{"compound": "Y6SnS4", "space_group": "Cmcm, No. 63", "method": "DFT (r2SCAN)", "heat of formation [eV/atom]": -1.85}
{"compound": "NaLi13Cu7Sn7", "space_group": "R3m", "method": "r2SCAN+rVV10", "shear modulus G [GPa]": 30, "E [GPa]": 76}